Simulation summary

- ZrCp2 adsorbed on Si-terminated ZrSi2(021) (axes c < a < b): r2SCAN+rVV10//rev-vdW-DF2 (remark: the same calculation in rev-vdW-DF2 missed its lab check) formation energy (reference species: Zr(s), CH4(g), H2(g)) 9.11 eV
- one Re atom on free-standing monolayer 1T-SnS2 with two S vacancies, one in each face and as close as they can be: HSE06+rVV10 on r2SCAN+rVV10 geometries (remark: the same calculation in r2SCAN+rVV10 missed its lab check; the top is a crossing of two electronic states) ΔETS for passing through the sheet (ref. adatom on pristine sheet) 0.13 eV
- Zr(OH)3 + Cl channel of gas-phase ZrCl(OH)3 dissociation: r2SCAN-D4//ωB97X-D3(BJ) (remark: not checked against measurements) D_0 5.14 eV
- I ligand detachment on Al-terminated Al3Ti(110) (Al(CH3CH(CH2)CH3)I → Al(CH3CH(CH2)CH3) + I, all species adsorbed): RPBE//rev-vdW-DF2 activation energy from the adsorbed reactant 0.10 eV
- gas-phase dissociative ionization e⁻ + Ni(CO)2(thf) → Ni(CO)(thf) + CO⁺ + 2 e⁻, thf: tetrahydrofuran: r2SCAN-D4//ωB97X-D3(BJ) (remark: not checked against measurements) thermochemical threshold at 0 K 15.54 eV
- an isolated pair of neutral Li and Ti atoms, lowest electronic state found, relative to the separate atoms: scalar-relativistic CCSD(T) (remark: not checked against measurements) two-body interaction energy at 2.2 Å separation 0.026 eV
- amorphous In-Ga-Zn-O (In:Ga:Zn = 2:1:3), O atom (bonded to 1 Ga and 3 Zn at 1.86 to 2.08 Å), defect-free, quenched sample 2: HSE06 on r2SCAN geometries (remark: such values missed their lab check; a learned potential made the glass) oxygen-17 quadrupolar coupling C_Q 2.47 MHz
- reaction CH2NH2(a) → CH2NH(a) + H(a) on δ-Ni2Si(100), Ni termination, b < a < c axis convention: harmonic transition-state theory on r2SCAN+rVV10//rev-vdW-DF2 (remark: the same calculation in rev-vdW-DF2 missed its lab check on barriers) log10 of the forward rate constant in s⁻¹ at 200 °C 3.5, log10 of the forward rate constant in s⁻¹ at 300 °C 5.4, log10 of the forward rate constant in s⁻¹ at 400 °C 6.7, log10 kb (s⁻¹ per site, unit coverages) at 300 °C 5.0
- amorphous InGaZnO4 with a low mass density of 4.75 g cm⁻³, O atom (of a hydroxyl; neighbours Ga at 1.85 Å (which has 4 O), Zn at 1.93 Å (4 O); H at 1.014 Å; 1.01 Å from the defect) at interstitial H (charge -1; as a hydroxyl; nearest metals Ga at 2.3 Å, Zn at 2.5 Å, Ga at 2.7 Å, Ga at 2.8 Å and Zn at 3.0 Å): HSE06 ΔSCF on r2SCAN geometries (remark: a learned potential made the glass; it may ionize in a larger cell; metals trap two of the electrons, and in HSE06 such forms are almost never as stable as charge +1; includes a lasting rearrangement of the glass; without the cell's charged background, about 0.2 eV higher per unit of positive charge) O 1s core-level shift (CLS) from the mean O binding energy in the pristine film 1.00 eV
- hydroxylated α-cristobalite SiO2(101) with 4.9 single silanols per nm², etch step (*NH)(*O)2SiF + H(g) → (*O)2SiHF + *NH• (H• breaking the Si-N back bond, from the Si side; NH in place of one of the site's O neighbours), 1.63 nm² cell: HSE06-D3(BJ)//r2SCAN+rVV10 (remark: not checked against measurements; the product is barely a minimum) reaction energy from the separated reactants to the product 1.68 eV
- clean TiN(100) surface, reaction Mo(PhEt)2 → C16H19Mo* + H* (by C-H scission, on the surface's metal atoms; Mo(PhEt)2 = bis(ethylbenzene)molybdenum) at a full inhibitor layer of aniline (bound by aniline → C6H6N* + ½ H2; 4.5 per nm²), less one molecule per cell,, 1.78 nm² cell, gas at 10 Pa: transition-state theory on rev-vdW-DF2//r2SCAN+rVV10 (remark: not checked against measurements; a structure isn't fully relaxed; assumes that the H is carried off; other bonds change too; with estimated vibrations) log10 of the net turnover frequency in s⁻¹ at 150 °C, neglecting competing reactions -12.9, log10 of the net turnover frequency in s⁻¹ at 250 °C, neglecting competing reactions -10.8, log10 of the net turnover frequency in s⁻¹ at 350 °C, neglecting competing reactions -9.3
- SiHBr3* → SiHBr2* + Br* on the Si-terminated tetragonal MoSi2(112) surface: r2SCAN+rVV10//rev-vdW-DF2 (remark: the same calculation in rev-vdW-DF2 missed its lab check) activation energy from the adsorbed reactant 0.47 eV, ETS − E(gas-phase reactant) -0.06 eV
- diamond cubic silicon, Bi on a lattice site (Bi_Si): DFT (r2SCAN) (remark: may be far off, from a poor partition) Q_Bader(Bi), q = +1 -0.23 e
- elementary step CHCHC* → C2H2* + C* on NiSi(111) with mixed Ni/Si termination: harmonic transition-state theory on RPBE//rev-vdW-DF2 (remark: the surface itself rearranges; a much lower path may exist) log10 of the forward rate constant in s⁻¹ at 200 °C -5.5, log10 of the forward rate constant in s⁻¹ at 300 °C -2.3, log10 of the forward rate constant in s⁻¹ at 400 °C 0.0, log10 kb (s⁻¹ per site, unit coverages) at 300 °C -0.2
- aluminum nitride (P63mc), wurtzite structure, in tension along [10-10], other stresses relaxed: DFT (r2SCAN) lateral strain ε_lat parallel to [-12-10] at 1% axial extension -0.3 %, lateral strain ε_lat parallel to [-12-10] at 2.5% axial extension -0.6 %, lateral strain ε_lat parallel to [-12-10] at 5% axial extension -1.1 %, lateral strain ε_lat parallel to [-12-10] at 7.5% axial extension -1.4 %, lateral strain ε_lat parallel to [-12-10] at 10% axial extension -1.7 %, lateral strain ε_lat parallel to [-12-10] at 12.5% axial extension -1.8 %
- W in place of one Ta atom 0.8 Å below the Si-terminated TaSi2(10-12) surface: rev-vdW-DF2 (remark: this method missed its lab check on pure metals) formation energy of substitutional W on the Ta site (referenced to the elemental solids) 0.41 eV, seg. energy (ref. like site at depth 4.2 Å, negative favors this site) -0.20 eV